DFT results

PET-OMat-S (machine-learned potential) predicts that Ge3Si3N8 (Pm) has an E_f of -0.62 eV/atom.
DFT (LDA) gives MoGeO4 (Cmmm, #65) an E_f of -2.14 eV/atom.